GGA-PBEsol run on In3GaP3Bi [Pmm2] finished: near-Fermi-level density of states (DOS, window half-width ≈ 0.2 eV) = 0.067 states/eV per atom
r²SCAN+rVV10 run on Sr2ZrTaO6 [P4/mmm] finished: near-Fermi-level density of states (DOS, window half-width ≈ 0.2 eV) = 0.191 states/eV per atom